DFT results

TaNiB2 (tantalum nickel boride) [Pnma, No. 62] by r²SCAN+rVV10 => magnetic moment per atom 0.00 μB per atom
ordered Mg0.875Cd0.125Al2GeN4 [I-42m, No. 121] by r²SCANh => magnetic moment per atom 0.00 μB per atom
ordered Sc2Te2.5Se0.5 [C2/m, No. 12] by r²SCAN+rVV10 => magnetic moment per atom 0.00 μB per atom
La3Al5O12 (lanthanum aluminum oxide) [Ia-3d, No. 230] by HSE06+D3 => magnetic moment per atom 0.00 μB per atom